RPBE gives substitutional Sb at a Si site of the coincidence interface joining Si-terminated CoSi₂(111) to N-terminated wurtzite AlN(0001̄) (one solute atom per 1.10 nm², matched at 9:13 surface cells, rotated by 13.9°, AlN strained by 0.7% and 0.7%) (remark: not checked against measurements; an idealized interface, with no sites tried inside the AlN) a segregation energy from a substitutional site in bulk CoSi2 (negative if bound) (most stable site) of -1.12 eV.
r2SCAN predicts that Al substituting for Si at the Σ3 (112)[1-10] symmetric tilt grain boundary in fluorite CoSi2 (substituting for Si 2.3 Å from the boundary plane, one solute atom per 1.04 nm²) (remark: not checked against measurements) has a segregation energy from a substitutional site in bulk CoSi2 (negative if bound) of -0.24 eV.
r2SCAN gives Sn substituting for Si at the coincidence interface of Si-terminated CoSi2(111) with Ru(0001) (substituting on the most compressed Si site, one solute atom per 0.86 nm², matched at 7:13 surface cells, rotated by 5.2°, Ru strained by 2% and 2%) (remark: not checked against measurements; an idealized interface, with no sites tried inside the Ru) a segregation energy from a substitutional site in bulk CoSi2 (negative if bound) of 0.48 eV.
r2SCAN gives Si substituting for Co at the coincidence interface of Si-terminated CoSi2(111) with Ta-terminated WC-type TaN(0001) (substituting for Co 1.1 Å from the interface plane, one antisite atom per 0.86 nm², matched at 7:12 surface cells, rotated by 10.9°, TaN strained by -2.2% and -2.2%) (remark: not checked against measurements; an idealized interface, with no sites tried inside the TaN) a segregation energy from a substitutional site in bulk CoSi2 (negative if bound) of 0.46 eV.